Calculated properties

PBEsol (partly with r²SCAN force constants) + T-matrix and Boltzmann transport predicts that P on N's site in beta-Si3N4 [P63/m] (6h N site, charge +1, 1 unpaired electron, no free-carrier scattering, 1e20 defects/cm³, averaged over directions) (remark: the same calculation in r2SCAN missed its lab check on dopants that give free carriers; the defect's scattering is probably a little low; leaves out scattering by the defect's spin or reorientation; this method makes the pure crystal's conductivity far too high; rough, as an atom is too loosely held to be harmonic) has a phonon heat conductivity at a temperature of 200 K of 81.9 W/m·K, a phonon heat conductivity at a temperature of 400 K of 51.7 W/m·K and a phonon heat conductivity at a temperature of 600 K of 38.4 W/m·K.
HSE06 (partly with r²SCAN force constants) + T-matrix and Boltzmann transport predicts that a Cu-on-Ga substitution in zinc-blende GaAs [F4̄3m, cubic] (charge -2, no free-carrier scattering, 1e20 defects/cm³) (remark: the same calculation in r2SCAN missed its lab check on dopants that give free carriers; the defect's scattering is probably a little low; the change in the bonds probably reaches beyond the atoms calculated) has a phonon heat conductivity at a temperature of 200 K of 52.8 W/m·K, a phonon heat conductivity at a temperature of 400 K of 27.1 W/m·K and a phonon heat conductivity at a temperature of 600 K of 18.0 W/m·K.
r²SCAN + T-matrix and Boltzmann transport predicts that an In-on-Al substitution in α-Al₂O₃ [R3̄c, rhombohedral] (neutral, 1e20 defects/cm³, averaged over directions) (remark: this method missed its lab check) has a phonon heat conductivity at a temperature of 200 K of 47.1 W/m·K, a phonon heat conductivity at a temperature of 400 K of 21.7 W/m·K and a phonon heat conductivity at a temperature of 600 K of 14.8 W/m·K.
PBEsol (partly with r²SCAN force constants) + T-matrix and Boltzmann transport gives a Ni interstitial defect in zinc-blende InP (neutral, 1e20 defects/cm³) (remark: the same calculation in r2SCAN missed its lab check) a phonon heat conductivity at a temperature of 200 K of 27.7 W/m·K, a phonon heat conductivity at a temperature of 400 K of 15.2 W/m·K and a phonon heat conductivity at a temperature of 600 K of 10.5 W/m·K.
r²SCAN + T-matrix and Boltzmann transport predicts that a Cr-on-In substitution in ZnInGaO₄ [R3m, rhombohedral] (ordered model, neutral, 3 unpaired electrons, 1e20 defects/cm³, averaged over directions) (remark: this method missed its lab check; leaves out scattering by the defect's spin or reorientation; the real, disordered material conducts heat much less well) has a phonon heat conductivity at a temperature of 200 K of 39.5 W/m·K, a phonon heat conductivity at a temperature of 400 K of 16.4 W/m·K and a phonon heat conductivity at a temperature of 600 K of 10.5 W/m·K.
HSE06 (partly with r²SCAN force constants) + T-matrix and Boltzmann transport predicts that a H-on-C substitution in 3C-SiC [F4̄3m, cubic] (charge +3, no free-carrier scattering, 1e20 defects/cm³) (remark: the same calculation in r2SCAN missed its lab check on dopants that give free carriers; the defect's scattering is probably a little low; from a small supercell, whose images affect the defect strongly; rough, as an atom is too loosely held to be harmonic) has a phonon heat conductivity at a temperature of 200 K of 242 W/m·K, a phonon heat conductivity at a temperature of 400 K of 154 W/m·K and a phonon heat conductivity at a temperature of 600 K of 115 W/m·K.
HSE06 (partly with r²SCAN force constants) + T-matrix and Boltzmann transport gives a Ge-on-In substitution in wurtzite InN [P6₃mc, hexagonal] (charge +1, no free-carrier scattering, 1e20 defects/cm³, averaged over directions) (remark: the same calculation in r2SCAN missed its lab check on dopants that give free carriers; the defect's scattering is probably a little low) a phonon heat conductivity at a temperature of 200 K of 116 W/m·K, a phonon heat conductivity at a temperature of 400 K of 57.9 W/m·K and a phonon heat conductivity at a temperature of 600 K of 39.0 W/m·K.
r²SCAN + T-matrix and Boltzmann transport gives a substitutional Zn atom in diamond (C) (charge +1, 3 unpaired electrons, no free-carrier scattering, 1e20 defects/cm³) (remark: this method missed its lab check on dopants that give free carriers; leaves out scattering by the defect's spin or reorientation) a phonon heat conductivity at a temperature of 200 K of 918 W/m·K, a phonon heat conductivity at a temperature of 400 K of 516 W/m·K and a phonon heat conductivity at a temperature of 600 K of 441 W/m·K.
HSE06 (partly with r²SCAN force constants) + T-matrix and Boltzmann transport predicts that a Zr-on-In substitution in c-In₂O₃ (C2-symmetric In site, charge +1, no free-carrier scattering, 1e20 defects/cm³) (remark: the same calculation in r2SCAN missed its lab check on dopants that give free carriers; the defect's scattering is probably a little low) has a phonon heat conductivity at a temperature of 200 K of 21.2 W/m·K, a phonon heat conductivity at a temperature of 400 K of 9.09 W/m·K and a phonon heat conductivity at a temperature of 600 K of 6.11 W/m·K.
HSE06 (partly with r²SCAN force constants) + T-matrix and Boltzmann transport predicts that a vacancy on Al's site in AlSb [F-43m] (charge -3, no free-carrier scattering, 1e20 defects/cm³) (remark: the same calculation in r2SCAN missed its lab check on dopants that give free carriers; the defect's scattering is probably a little low; the change in the bonds probably reaches beyond the atoms calculated; from a small supercell, whose images affect the defect strongly; a lower structure may have been missed; this charge state may not be the stable one) has a phonon heat conductivity at a temperature of 200 K of 24.5 W/m·K, a phonon heat conductivity at a temperature of 400 K of 15.5 W/m·K and a phonon heat conductivity at a temperature of 600 K of 11.8 W/m·K.
r²SCAN + T-matrix and Boltzmann transport predicts that interstitial Cu in zinc-blende AlAs [F-43m] (charge +1, no free-carrier scattering, 1e20 defects/cm³) (remark: this method missed its lab check on dopants that give free carriers; the defect's scattering is probably a little low) has a phonon heat conductivity at a temperature of 200 K of 45.0 W/m·K, a phonon heat conductivity at a temperature of 400 K of 27.2 W/m·K and a phonon heat conductivity at a temperature of 600 K of 20.1 W/m·K.
r²SCAN + T-matrix and Boltzmann transport gives a Zr-on-Si substitution in zinc-blende GeSi (ordered model, neutral, Zr relaxed off the site, 1e20 defects/cm³) (remark: this method missed its lab check; the real, disordered material conducts heat much less well) a phonon heat conductivity at a temperature of 200 K of 47.7 W/m·K, a phonon heat conductivity at a temperature of 400 K of 28.7 W/m·K and a phonon heat conductivity at a temperature of 600 K of 22.2 W/m·K.